First-principles data

Task: estimate the r²SCAN result for Ga₅CoY₃ (P-62m).
Answer: plasma energy 2.95 eV, root-mean-square Fermi velocity 4.31 ×10⁵ m/s, ρ0 × λ 25.8 ×10⁻¹⁶ Ω m², ωp,min 2.84 eV, highest plasma frequency ωp in any direction 3.01 eV and resistivity–mean free path product along the best axis 25.4 ×10⁻¹⁶ Ω m²

Q: What does r²SCAN give for Bi₂TaTi₄ (I4/mcm)?
A: The plasma energy is 1.60 eV, the root-mean-square Fermi velocity is 1.74 ×10⁵ m/s, the ρ0 × λ is 37.0 ×10⁻¹⁶ Ω m², the ωp,min is 1.29 eV, the highest plasma frequency ωp in any direction is 2.09 eV and the resistivity–mean free path product along the best axis is 23.7 ×10⁻¹⁶ Ω m².

Q: What does r²SCAN+rVV10 give for In₂Ba₇SbN₂ (Cmmm)?
A: The plasma energy is 1.24 eV, the root-mean-square Fermi velocity is 2.57 ×10⁵ m/s, the ρ0 × λ is 84.8 ×10⁻¹⁶ Ω m², the ωp,min is 0.49 eV, the highest plasma frequency ωp in any direction is 1.49 eV and the resistivity–mean free path product along the best axis is 59.5 ×10⁻¹⁶ Ω m².

Q: What does r²SCAN give for Nb₃SnS₆ (P6₃22)?
A: The plasma energy is 2.25 eV, the root-mean-square Fermi velocity is 3.78 ×10⁵ m/s, the ρ0 × λ is 37.1 ×10⁻¹⁶ Ω m², the ωp,min is 0.70 eV, the highest plasma frequency ωp in any direction is 2.72 eV and the resistivity–mean free path product along the best axis is 25.7 ×10⁻¹⁶ Ω m².

Q: What does r²SCAN give for BiSn₆Ir₅ (I4mm)?
A: The plasma energy is 1.61 eV, the root-mean-square Fermi velocity is 3.80 ×10⁵ m/s, the ρ0 × λ is 78.3 ×10⁻¹⁶ Ω m², the ωp,min is 1.47 eV, the highest plasma frequency ωp in any direction is 1.68 eV and the resistivity–mean free path product along the best axis is 73.1 ×10⁻¹⁶ Ω m².

Q: What does r²SCAN give for BiIrSc (F-43m)?
A: The plasma energy is 4.42 eV, the root-mean-square Fermi velocity is 4.57 ×10⁵ m/s and the ρ0 × λ is 12.0 ×10⁻¹⁶ Ω m².

Q: What does r²SCAN give for CrRu3 (Pmm2)?
A: The plasma energy is 4.62 eV, the root-mean-square Fermi velocity is 3.48 ×10⁵ m/s, the ρ0 × λ is 8.91 ×10⁻¹⁶ Ω m², the ωp,min is 3.62 eV, the highest plasma frequency ωp in any direction is 5.15 eV and the resistivity–mean free path product along the best axis is 7.46 ×10⁻¹⁶ Ω m².

Task: estimate the r²SCAN+rVV10 result for Bi₆IrCo (C2/m).
Answer: plasma energy 0.77 eV, root-mean-square Fermi velocity 3.58 ×10⁵ m/s, ρ0 × λ 316 ×10⁻¹⁶ Ω m², ωp,min 0.76 eV, highest plasma frequency ωp in any direction 0.79 eV and resistivity–mean free path product along the best axis 300 ×10⁻¹⁶ Ω m²

Task: estimate the r²SCAN+rVV10 result for BiAu₂Sr₂ (Immm).
Answer: plasma energy 4.50 eV, root-mean-square Fermi velocity 7.61 ×10⁵ m/s, ρ0 × λ 20.3 ×10⁻¹⁶ Ω m², ωp,min 2.95 eV, highest plasma frequency ωp in any direction 5.71 eV and resistivity–mean free path product along the best axis 14.6 ×10⁻¹⁶ Ω m²

Q: What does r²SCAN give for AgTiZr₂N (P4/mmm)?
A: The plasma energy is 3.24 eV, the root-mean-square Fermi velocity is 3.87 ×10⁵ m/s, the ρ0 × λ is 19.4 ×10⁻¹⁶ Ω m², the ωp,min is 2.68 eV, the highest plasma frequency ωp in any direction is 3.48 eV and the resistivity–mean free path product along the best axis is 17.8 ×10⁻¹⁶ Ω m².

Q: What does r²SCAN give for Zn₆Cu₃Pt (P2₁/m)?
A: The plasma energy is 6.70 eV, the root-mean-square Fermi velocity is 9.54 ×10⁵ m/s, the ρ0 × λ is 11.0 ×10⁻¹⁶ Ω m², the ωp,min is 5.24 eV, the highest plasma frequency ωp in any direction is 8.13 eV and the resistivity–mean free path product along the best axis is 7.61 ×10⁻¹⁶ Ω m².

Task: estimate the r²SCAN result for Ce6PuCoSn2 (Fm-3m).
Answer: plasma energy 1.51 eV, root-mean-square Fermi velocity 2.06 ×10⁵ m/s and ρ0 × λ 54.3 ×10⁻¹⁶ Ω m²

Q: What does r²SCAN give for AuMn₅S₈ (F-43m)?
A: The plasma energy is 2.01 eV, the root-mean-square Fermi velocity is 2.47 ×10⁵ m/s, the ρ0 × λ is 34.5 ×10⁻¹⁶ Ω m² and the transport spin polarisation is 100 %.

Task: estimate the r²SCAN result for PtRhLa₂Ge₄ (Amm2).
Answer: plasma energy 4.34 eV, root-mean-square Fermi velocity 5.82 ×10⁵ m/s, ρ0 × λ 16.3 ×10⁻¹⁶ Ω m², ωp,min 2.45 eV, highest plasma frequency ωp in any direction 5.08 eV and resistivity–mean free path product along the best axis 12.1 ×10⁻¹⁶ Ω m²

Q: What does r²SCAN give for BaMgZn2In2 (P-3m1)?
A: The plasma energy is 4.47 eV, the root-mean-square Fermi velocity is 6.81 ×10⁵ m/s, the ρ0 × λ is 17.8 ×10⁻¹⁶ Ω m², the ωp,min is 3.82 eV, the highest plasma frequency ωp in any direction is 4.76 eV and the resistivity–mean free path product along the best axis is 16.4 ×10⁻¹⁶ Ω m².

Q: What does r²SCAN give for ZrNb2Mo (Immm)?
A: The plasma energy is 5.80 eV, the root-mean-square Fermi velocity is 4.75 ×10⁵ m/s, the ρ0 × λ is 7.47 ×10⁻¹⁶ Ω m², the ωp,min is 5.17 eV, the highest plasma frequency ωp in any direction is 6.72 eV and the resistivity–mean free path product along the best axis is 5.29 ×10⁻¹⁶ Ω m².

Q: What does r²SCAN give for InPtNiTi (F-43m)?
A: The plasma energy is 3.99 eV, the root-mean-square Fermi velocity is 3.40 ×10⁵ m/s and the ρ0 × λ is 10.9 ×10⁻¹⁶ Ω m².

Q: What does r²SCAN give for IrSrN (P4₂/mmc)?
A: The plasma energy is 5.54 eV, the root-mean-square Fermi velocity is 9.16 ×10⁵ m/s, the ρ0 × λ is 14.9 ×10⁻¹⁶ Ω m², the ωp,min is 1.25 eV, the highest plasma frequency ωp in any direction is 6.72 eV and the resistivity–mean free path product along the best axis is 10.1 ×10⁻¹⁶ Ω m².

Q: What does r²SCAN give for Ga₂RuMg (P2₁/c)?
A: The plasma energy is 1.93 eV, the root-mean-square Fermi velocity is 2.89 ×10⁵ m/s, the ρ0 × λ is 43.0 ×10⁻¹⁶ Ω m², the ωp,min is 1.45 eV, the highest plasma frequency ωp in any direction is 2.43 eV and the resistivity–mean free path product along the best axis is 30.1 ×10⁻¹⁶ Ω m².

Task: estimate the r²SCAN result for RhAcSiN (P4/nmm).
Answer: plasma energy 3.87 eV, root-mean-square Fermi velocity 5.93 ×10⁵ m/s, ρ0 × λ 20.2 ×10⁻¹⁶ Ω m², ωp,min 3.71 eV, highest plasma frequency ωp in any direction 4.16 eV and resistivity–mean free path product along the best axis 18.2 ×10⁻¹⁶ Ω m²

Q: What does r²SCAN give for PdAuAl (P-62m)?
A: The plasma energy is 5.23 eV, the root-mean-square Fermi velocity is 9.44 ×10⁵ m/s, the ρ0 × λ is 17.5 ×10⁻¹⁶ Ω m², the ωp,min is 5.04 eV, the highest plasma frequency ωp in any direction is 5.58 eV and the resistivity–mean free path product along the best axis is 14.8 ×10⁻¹⁶ Ω m².

Task: estimate the r²SCAN result for Ga₅Pd₄Y₂ (Fmmm).
Answer: plasma energy 3.60 eV, root-mean-square Fermi velocity 5.77 ×10⁵ m/s, ρ0 × λ 23.1 ×10⁻¹⁶ Ω m², ωp,min 3.35 eV, highest plasma frequency ωp in any direction 3.82 eV and resistivity–mean free path product along the best axis 21.9 ×10⁻¹⁶ Ω m²

Task: estimate the r²SCAN result for Mn₂YSi₂ (I4/mmm).
Answer: plasma energy 3.32 eV, root-mean-square Fermi velocity 4.25 ×10⁵ m/s, ρ0 × λ 19.2 ×10⁻¹⁶ Ω m², ωp,min 3.19 eV, highest plasma frequency ωp in any direction 3.57 eV and resistivity–mean free path product along the best axis 18.0 ×10⁻¹⁶ Ω m²

Q: What does r²SCAN give for MoZr₂ (Cmcm)?
A: The plasma energy is 4.71 eV, the root-mean-square Fermi velocity is 4.14 ×10⁵ m/s, the ρ0 × λ is 9.73 ×10⁻¹⁶ Ω m², the ωp,min is 3.65 eV, the highest plasma frequency ωp in any direction is 5.36 eV and the resistivity–mean free path product along the best axis is 7.31 ×10⁻¹⁶ Ω m².

Q: What does r²SCAN give for Zn₂Rh₃Ru (P4/mmm)?
A: The plasma energy is 5.49 eV, the root-mean-square Fermi velocity is 5.14 ×10⁵ m/s, the ρ0 × λ is 8.87 ×10⁻¹⁶ Ω m², the ωp,min is 3.86 eV, the highest plasma frequency ωp in any direction is 6.15 eV and the resistivity–mean free path product along the best axis is 7.08 ×10⁻¹⁶ Ω m².

Task: estimate the r²SCAN result for Sn₄RhNiSr₂ (Amm2).
Answer: plasma energy 4.27 eV, root-mean-square Fermi velocity 6.51 ×10⁵ m/s, ρ0 × λ 18.0 ×10⁻¹⁶ Ω m², ωp,min 3.58 eV, highest plasma frequency ωp in any direction 4.75 eV and resistivity–mean free path product along the best axis 14.3 ×10⁻¹⁶ Ω m²

Task: estimate the r²SCAN result for Sc4In2O (I4/mmm).
Answer: plasma energy 1.17 eV, root-mean-square Fermi velocity 2.47 ×10⁵ m/s, ρ0 × λ 96.1 ×10⁻¹⁶ Ω m², ωp,min 1.10 eV, highest plasma frequency ωp in any direction 1.21 eV and resistivity–mean free path product along the best axis 86.1 ×10⁻¹⁶ Ω m²

Q: What does r²SCAN+rVV10 give for InGe6Te8 (R-3)?
A: The plasma energy is 1.31 eV, the root-mean-square Fermi velocity is 1.96 ×10⁵ m/s, the ρ0 × λ is 59.9 ×10⁻¹⁶ Ω m², the ωp,min is 1.23 eV, the highest plasma frequency ωp in any direction is 1.47 eV and the resistivity–mean free path product along the best axis is 50.8 ×10⁻¹⁶ Ω m².

Task: estimate the r²SCAN result for Co₂Fe₆N (I4/mmm).
Answer: plasma energy 3.10 eV, root-mean-square Fermi velocity 3.10 ×10⁵ m/s, ρ0 × λ 17.3 ×10⁻¹⁶ Ω m², ωp,min 2.91 eV, highest plasma frequency ωp in any direction 3.45 eV and resistivity–mean free path product along the best axis 13.2 ×10⁻¹⁶ Ω m²

Task: estimate the r²SCAN result for Sr2Pt3GaSi4 (P-4m2).
Answer: plasma energy 5.13 eV, root-mean-square Fermi velocity 7.48 ×10⁵ m/s, ρ0 × λ 14.3 ×10⁻¹⁶ Ω m², ωp,min 3.23 eV, highest plasma frequency ωp in any direction 5.86 eV and resistivity–mean free path product along the best axis 11.2 ×10⁻¹⁶ Ω m²

Task: estimate the r²SCAN result for Pd₉ScTe₂ (P4/mmm).
Answer: plasma energy 3.18 eV, root-mean-square Fermi velocity 3.05 ×10⁵ m/s, ρ0 × λ 16.3 ×10⁻¹⁶ Ω m², ωp,min 2.05 eV, highest plasma frequency ωp in any direction 3.61 eV and resistivity–mean free path product along the best axis 13.0 ×10⁻¹⁶ Ω m²

Q: What does r²SCAN give for GaIn₂Y₂ (C2/m)?
A: The plasma energy is 3.05 eV, the root-mean-square Fermi velocity is 3.80 ×10⁵ m/s, the ρ0 × λ is 21.4 ×10⁻¹⁶ Ω m², the ωp,min is 2.79 eV, the highest plasma frequency ωp in any direction is 3.50 eV and the resistivity–mean free path product along the best axis is 15.7 ×10⁻¹⁶ Ω m².